DFT results

crystal, symmetry, system, theory, frequency of the lowest Γ-point optical mode (negative values denote imaginary frequencies) [1/cm]
rhombohedral In₂PAs, "R3m, #160", "ε_biax = +3% in the (0001) plane, all other strains zero", DFT (PBEsol), 38.28